At the PBEsol on r²SCAN+rVV10 geometries level, a free-standing (111) slab of polar orthorhombic (Pca21) ZrO₂ with 5 cation layers ([001] polar axis, nitrogen replacing surface oxygen, 1 × (2 N for 3 O) per face per 46 Å²) (remark: not checked against measurements; it may have no barrier to the lower form; only metastable) shows a vacuum level difference between the polar faces (positive minus negative) of 0.16 eV.
At the r²SCAN+rVV10 level, a free-standing (011) slab of polar orthorhombic (Pca21) HfO₂ with 8 cation layers (polar axis along c, 3 NH₃ adsorbed on each surface per 37 Å² cell) (remark: not checked against measurements; some molecules are loosely bound and turn easily; sensitive to the arrangement of H) shows a vacuum level difference between the polar faces (positive minus negative) of -1.18 eV.
According to PBEsol on r²SCAN+rVV10 geometries, a free-standing (011) slab of polar orthorhombic (Pca21) Hf₀.₅Zr₀.₅O₂ with 8 cation layers (polar axis c, Hf and Zr in alternate planes, in-plane lattice relaxed, with areas as cut, with 1 × (OH⁻ added on the positive face and H⁺ added on the negative face) per 37 Å² cell) (remark: not checked against measurements; sensitive to the arrangement of H) has a vacuum level difference between the polar faces (positive minus negative) of 0.88 eV.